Simulation summary

| formula | space group | case | method | result |
|---|---|---|---|---|
| rhombohedral ordered CGe0.5Si0.5 | R3m | - | PBEsol | crystal density 4.621 g/cm3; mean NN distance 1.909 angstrom; length of lattice vector a 3.164 angstrom; cell length c 15.51 angstrom; average nearest-neighbor distance at the 4-coordinate C site 1.938 angstrom |
| hexagonal Th5Sb3 | P63/mcm | under 4 GPa pressure | r2SCAN+D3(BJ)-ATM | V/N 29.1 Å3/atom |
| CuF2 | - | isolated sheet, biaxial in-plane strain ε = +2.4% | HSEsol | electron affinity χ 5.21 eV |
| orthorhombic Mn2Fe5Co | Amm2 | - | revPBE | total magnetic moment per atom 1.93 μB per atom |